First-principles data

Crystal	Symmetry	System	Theory	Result
Nb$_{2}$NaPS$_{10}$	C2/c	-	r²SCAN + spin-orbit coupling	valence spin splitting 0.00 meV; valence spin splitting coefficient α 0.00 eV Å; conduction spin splitting 0.00 meV; conduction spin splitting coefficient α 0.00 eV Å
AuAg$_{2}$PtBa$_{8}$	P2/m	-	r2SCAN meta-GGA	electrons per atom (filled shells, Ba 5p) 6.0; band centre from the Fermi level (filled shells, Ba 5p) -14.62 eV; electrons per atom (filled shells, Pt 5d) 9.5; band centre from the Fermi level (filled shells, Pt 5d) -3.13 eV; electrons per atom (filled shells, Ag 4d) 9.9; band centre from the Fermi level (filled shells, Ag 4d) -5.19 eV
Na2TlGdO4	Fmmm	-	r2SCAN meta-GGA	energy of formation -2.1 eV/atom
Al$_{4}$Ru$_{3}$Ni	Pmmm	Mössbauer signal from 99Ru nuclei	r2SCAN meta-GGA	mean isomer shift against Ru metal -0.40 mm/s
PtY$_{8}$Se$_{3}$S$_{4}$	R$\bar{3}$m	-	r2SCAN meta-GGA	unscreened plasma energy of free electrons 2.67 eV; least unscreened plasma energy over polarisations 2.27 eV; lowest plasmon 16.86 eV; plasmonic quality −ε1/ε2 at 633 nm 0.32; sunlight absorbed by an opaque piece 49 %; daylight through a 10 nm film 54 %
AuGaTe2	Ibam	-	r²SCAN+rVV10	shear modulus 16.8 GPa; Young's modulus 41.5 GPa; Poisson ratio 0.23; density 7.56 g/cm³; hydrostatic bulk modulus 22.2 GPa; universal anisotropy index 1.1
CaFeSnP$_{3}$O$_{12}$	R3c	-	r²SCAN+U	bulk over shear modulus 2.27; longitudinal sound speed 7.76 km/s; transverse sound speed 4.09 km/s; mean sound speed 4.57 km/s; Debye temperature 577 K; minimum lattice thermal conductivity 1.6 W/(m K)
Pt$_{3}$PdLa$_{2}$P$_{4}$	P$\bar{4}$m2	-	r2SCAN meta-GGA	mean interband ε2 from 800 to 2500 nm 26